First-principles data

We ran r²SCAN+rVV10 on one Ar atom in amorphous LaAlO3 (at one cell's bottleneck, in a ring of 5 Al and 5 O atoms, centred 1.63 Å from the nearest atom of the undisturbed glass, closest contact Ar to O 2.51 Å) (remark: a learned potential made the glass; bonds of the glass change; one of the path's saddles is unconfirmed, so the barrier may be too low) and found that its jump distance is 4.5 angstrom, its maximum net displacement of a glass atom in the jump over the barrier is 0.9 angstrom, its saddle-point energy of that single hop relative to its higher-energy endpoint (lower-precision settings) is 1.14 eV and its E_m of that single hop from its lower-energy site (coarser settings) is 2.08 eV.